DFT results

| formula | space group | functional | electrons per atom (filled shells, K 3p) | band centre from the valence band top (filled shells, K 3p) [eV] | electrons per atom (filled shells, C 2p) | band centre from the valence band top (filled shells, C 2p) [eV] |
|---|---|---|---|---|---|---|
| KNaC2 | Pnma | DFT (r2SCAN) | 6.0 | -12.76 | 3.3 | -1.28 |